Computed values

methyl-terminated amorphous SiO₂ with residual OH (2.8 Si-CH₃ and 1.4 OH per nm²), a model of SiOCH, bis(ethylcyclopentadienyl)ruthenium adsorbed on a full inhibitor layer of acetic acid (bound by AcOH + OH* → C2H3O2* + H2O; 0.7 per nm²), 1.45 nm² cell by ωB97M-V//r2SCAN+rVV10 (remark: not checked against measurements; one patch of a glass that a learned potential made; the slab may have a lower form) -> ΔE_ads for the molecularly adsorbed state (negative = stable) -0.79 eV
amorphous TiO₂ with 4.1 OH/nm², MoF6 adsorbed, 1.46 nm² cell by rev-vdW-DF2//r2SCAN+rVV10 (remark: not checked against measurements; one patch of a glass that a learned potential made) -> ΔE_ads for the molecularly adsorbed state (negative = stable) -0.62 eV
clean Ru(0001), tetrakis(dimethylamido)titanium adsorbed on a full inhibitor layer of bis(dimethylamino)dimethylsilane (bound by SiMe2(NMe2)2 → SiC6H17N2* + ½ H2; 1.9 per nm²), 1.57 nm² cell by r2SCAN+rVV10 (remark: not checked against measurements) -> ΔE_ads for the molecularly adsorbed state (negative = stable) -0.69 eV
bare W(110), bis(acetylacetonato)dioxomolybdenum adsorbed on a full inhibitor layer of aniline (bound by aniline → C6H6N* + ½ H2; 2.0 per nm²), 1.48 nm² cell by r2SCAN+rVV10 (remark: not checked against measurements) -> ΔE_ads for the molecularly adsorbed state (negative = stable) -4.54 eV
bare TiN(100) surface, bis(ethylcyclopentadienyl)ruthenium adsorbed on a full inhibitor layer of HCOOH (bound by HCOOH → CHO2* + ½ H2; 5.6 per nm²), 1.78 nm² cell by rev-vdW-DF2//r2SCAN+rVV10 (remark: not checked against measurements) -> ΔE_ads for the molecularly adsorbed state (negative = stable) -0.71 eV
amorphous HfO2 with 6.7 OH per nm², HfCl4 adsorbed on a full inhibitor layer of 2,2,6,6-tetramethyl-3,5-heptanedione (enol) (bound by Hthd + OH* → C11H19O2* + H2O; 1.7 per nm²), less one molecule per cell,, 1.19 nm² cell by r2SCAN+rVV10 (remark: not checked against measurements; one patch of a glass that a learned potential made) -> ΔE_ads for the molecularly adsorbed state (negative = stable) -2.67 eV
amorphous Si₃N₄ surface with 4.3 NH₂ nm⁻² and 4.3 NH nm⁻², HfCl4 adsorbed, 1.16 nm² cell by ωB97M-V//r2SCAN+rVV10 (remark: not checked against measurements; one patch of a glass that a learned potential made; the slab has a lower form) -> ΔE_ads for the molecularly adsorbed state (negative = stable) -2.29 eV
amorphous Ta₂O₅ with 4.7 OH/nm², bis(ethylcyclopentadienyl)ruthenium adsorbed on a full inhibitor layer of butanethiol (bound by BuSH + OH* → C4H9S* + H2O; 3.1 per nm²), 1.27 nm² cell by HSE06-D3(BJ)//r2SCAN+rVV10 (remark: not checked against measurements; one patch of a glass that a learned potential made; the slab has a lower form) -> ΔE_ads for the molecularly adsorbed state (negative = stable) -0.87 eV
clean Cu(111), CF3C2H4SH adsorbed, 0.88 nm² cell by r2SCAN+rVV10 -> ΔE_ads for the molecularly adsorbed state (negative = stable) -0.97 eV
clean Mo(110), H2O adsorbed on a full inhibitor layer of acetylacetone (enol) (bound by Hacac → C5H7O2* + ½ H2; 3.3 per nm²), 1.54 nm² cell by optB88-vdW//r2SCAN+rVV10 (remark: r2SCAN+rVV10 missed its lab check on layers' densities and losses; includes a rearrangement of the surface; the reference surface relaxed to a lower form) -> ΔE_ads for the molecularly adsorbed state (negative = stable) -0.22 eV
MoO₂Cl₂-reacted AlN(0001) (N-H* → N-MoO₂Cl*, HCl byproduct) with an initial termination of NH₂ on 3/4 and NH₃ on 1/4 of the top Al sites, H2 adsorbed, 1.00 nm² cell by ωB97M-V//r2SCAN+rVV10 (remark: not checked against measurements; the polar slab has an unscreened field; the precursor's own reaction is doubtful; the reference surface relaxed to a lower form) -> ΔE_ads for the molecularly adsorbed state (negative = stable) -0.11 eV
native oxide of molybdenum, modeled as amorphous MoO₃ with 4.1 OH per nm², tetrakis(dimethylamido)hafnium adsorbed on a full inhibitor layer of acetic acid (bound by AcOH + OH* → C2H3O2* + H2O; 4.1 per nm²), less one molecule per cell,, 1.46 nm² cell by optB88-vdW//r2SCAN+rVV10 (remark: not checked against measurements; a structure isn't fully relaxed; its electronic state is in doubt; one patch of a glass that a learned potential made; the reference layer relaxed to a lower form) -> ΔE_ads for the molecularly adsorbed state (negative = stable) -1.78 eV